Calculated properties

WO2F adsorbed on W(110) by rev-vdW-DF2 → nearest-neighbor distance from adsorbate W to surface W 2.60 angstrom, minimum adsorbate–surface O–W distance 2.05 angstrom, W–F bond length in the adsorbate 1.90 angstrom, longest tungsten-oxygen bond length in the adsorbate 2.25 angstrom